DFT results

Compound, System, Functional, Remark, Average ion-clamped dielectric constant ε_∞
"P21/c ZrO2 co-doped with 6.25% Y and 3.12% Ge on the cation sublattice, charge-compensated by vacancies on 1.56% of O sites", "stress-free, one quasi-random Zr29Y2GeO63 cell", PBEsol, not checked against measurements, 5.16